Simulation summary

Task: estimate the HSE06 result for a neutral nitrogen-site vacancy (V(N)) (next to 1 Nb, 1 Ta and 4 Ti) in N4Nb2TaTi (P4mm, no. 99) (32-atom cell, from the pure elements) (remark: doubtful: it includes the strain energy of another functional's geometry).
Answer: E_f 2.37 eV

Task: estimate the r²SCAN result for a (101) film of Mg4GaSn (about 11 Å thick ({111} on the underlying cubic axes), with Li for the outermost Mg).
Answer: work function φ 3.63 eV

Q: What does GGA-PBEsol give for the (001) face of Ni2Pt (I41/amd, no. 141) (22.0 Å film)?
A: The surface energy per unit area is 2.25 J/m2.

Task: estimate the DD-r²SCANH result for alpha-quartz GeO2.
Answer: calculated VBM–CBM gap 7.20 eV
When GeO2 (P3221) is measured, the band gap is 6.6 eV (hexagonal, quartz type).